{"formula": "wurtzite-type AlN with iron substituted on 4.17% of the cation sites", "case": "unstressed, one Al₄₆Fe₂N₄₈ SQS, uniform polarity inversion across the flat-layer hexagonal state", "xc": "PBEsol", "remark": "the same calculation in r2SCAN+rVV10 missed its lab check; real films switch at far lower fields", "intrinsic coercive field from the maximum slope of the switching path, forward [MV/cm]": 27.2, "intrinsic Ec from the steepest slope of the path (backward) [MV/cm]": 27.2}
{"formula": "Sr/W co-substituted Pca2₁ HfO₂ (Sr on 6.25% of cation sites, W on 6.25% of cation sites)", "case": "stress-free boundary conditions, one quasirandom Hf₂₈Sr₂W₂O₆₄ simulation cell, whole-cell polarization switching that swaps polar and spacer layers", "xc": "PBEsol", "remark": "the same calculation in r2SCAN+rVV10 missed its lab check; another path to the same state is lower; real films switch at far lower fields", "intrinsic coercive field from the maximum slope of the switching path, forward [MV/cm]": 8.7, "intrinsic Ec from the steepest slope of the path (backward) [MV/cm]": 11.2}
{"formula": "wurtzite-type GaN with lithium substituted on 2.08% and titanium on 4.17% of the cation sites", "case": "unstressed, one Ga₄₅Ti₂LiN₄₈ SQS, uniform polarity inversion across the flat-layer hexagonal state", "xc": "LDA", "remark": "the same calculation in r2SCAN+rVV10 missed its lab check; real films switch at far lower fields", "intrinsic coercive field from the maximum slope of the switching path, forward [MV/cm]": 36.1, "intrinsic Ec from the steepest slope of the path (backward) [MV/cm]": 36.1}
{"formula": "polar o-HfO₂ with 12.5% of the cations replaced by Ce", "case": "biaxially strained (-2%) (111) film, single Hf₂₈Ce₄O₆₄ SQS, coherent polarization reversal by exchange of the polar and nonpolar spacer layers", "xc": "r2SCAN", "remark": "the same calculation in r2SCAN+rVV10 missed its lab check; real films switch at far lower fields", "intrinsic coercive field from the maximum slope of the switching path, forward [MV/cm]": 8.9, "intrinsic Ec from the steepest slope of the path (backward) [MV/cm]": 7.3}
{"formula": "polar orthorhombic (Pca21) HfO2 with Ba on 6.25% of the cation sites and compensating vacancies on 3.12% of the O sites", "case": "(111) film at -2% biaxial strain, one quasi-random Hf30Ba2O62 cell, uniform polarization reversal with oxygen crossing the cation planes, through Pbcm", "xc": "PBEsol", "remark": "the same calculation in r2SCAN+rVV10 missed its lab check; real films switch at far lower fields", "intrinsic coercive field from the maximum slope of the switching path, forward [MV/cm]": 16.2, "intrinsic Ec from the steepest slope of the path (backward) [MV/cm]": 19.4}
{"formula": "polar o-Hf₀.₅Zr₀.₅O₂ with 12.5% of the cations replaced by Ti", "case": "biaxially strained (0%) (001) film, single Hf₁₄Zr₁₄Ti₄O₆₄ SQS, coherent polarization reversal by exchange of the polar and nonpolar spacer layers", "xc": "LDA", "remark": "the same calculation in r2SCAN+rVV10 missed its lab check; real films switch at far lower fields", "intrinsic coercive field from the maximum slope of the switching path, forward [MV/cm]": 13.4, "intrinsic Ec from the steepest slope of the path (backward) [MV/cm]": 11.7}
{"formula": "wurtzite AlN with Si on 6.25% of the cation sites and compensating vacancies on 2.08% of the cation sites", "case": "(0001) film at +3% biaxial strain, one quasi-random Al44Si3N48 cell, uniform polarization reversal through the layered hexagonal structure", "xc": "LDA", "remark": "the same calculation in r2SCAN+rVV10 missed its lab check; real films switch at far lower fields", "intrinsic coercive field from the maximum slope of the switching path, forward [MV/cm]": 20.2, "intrinsic Ec from the steepest slope of the path (backward) [MV/cm]": 20.3}
{"formula": "Al/P co-substituted Pca2₁ Hf₀.₅Zr₀.₅O₂ (Al on 3.12% of cation sites, P on 3.12% of cation sites)", "case": "stress-free, single Hf₁₅Zr₁₅AlPO₆₄ special quasirandom structure, collective polarization reversal through the nonpolar tetragonal intermediate", "xc": "r2SCAN+rVV10", "remark": "this method missed its lab check; the tetragonal structure is distorted; real films switch at far lower fields", "intrinsic coercive field from the maximum slope of the switching path, forward [MV/cm]": 43.6, "intrinsic Ec from the steepest slope of the path (backward) [MV/cm]": 18.2}